Simulation summary

r2SCAN run on Cu-site Ru at the symmetric tilt grain boundary with (101) boundary plane and [010] tilt axis in θ-CuAl2, area per solute atom of 0.92 nm² (remark: not checked against measurements; a lower structure of the clean boundary exists) finished: segregation energy from a substitutional site in bulk CuAl2 (negative if bound) (most stable site) = -0.27 eV
r2SCAN+rVV10 run on hydroxylated monoclinic ZrO2(-111) facet bearing 4.5 bridging OH groups per square nanometer, reaction O-[C3H9Si]* + Hf(NMe2)4 → O-Hf(NMe2)3* + [C3H9Si]NMe2 (Hf(NMe2)4 = tetrakis(dimethylamido)hafnium) at a full inhibitor layer of (dimethylamino)trimethylsilane (bound by SiMe3(NMe2) + H* → SiC3H9* + C2H7N; 3.0 per nm²), less one molecule per cell,, 1.33 nm² surface unit cell (remark: not checked against measurements; from a constrained structure, not a true saddle) finished: transition-state energy (relative to the separated reactants) = 0.92 eV, activation barrier (from the adsorbed state) = 1.79 eV
HISS + transition-state theory with a kT/h prefactor run on defect-free O site near the all-amorphous interface of HfO2 on InGaZnO4, 6.4 Å into the amorphous InGaZnO4 from interface 1, total charge +1, reaction: O-H → H on another O, sought towards the channel's middle (remark: one path at one site in one model; not checked against measurements) finished: log10 of the zero-point-corrected reverse rate per second (at 125 °C) = 8.9, log10 of the zero-point-corrected reverse rate per second (at 400 °C) = 10.8
r2SCAN+rVV10 run on Rh4/Ta(110), most stable cluster geometry obtained, surface reaction not included (remark: this method missed its lab check) finished: binding energy per atom against isolated adatoms (positive if bound) = -0.05 eV, energy to detach one atom as an isolated adatom = -0.03 eV, energy per atom relative to the bulk metal = -0.92 eV, binding energy per atom against free atoms (positive if bound) = 6.70 eV, energy to split into adsorbed clusters of 2 and 2 atoms = 0.13 eV